Simulation summary

formula; symmetry; theory; Nb–Ru nearest-neighbor distance [angstrom]; first-neighbor distance r(Au–Au) [angstrom]
AuRuNb; Cmcm; r2SCAN; 2.69; 2.76